A barium self-interstitial in Ba4Zr3O10 (I4/mmm) (Δμ at the growth limit of lowest defect ΔH_f) was studied in r2SCAN with HSE06 band edges (remark: further charges may be stable), where its formation energy ΔE_f with the Fermi level at the center of the bandgap equals 0.60 eV.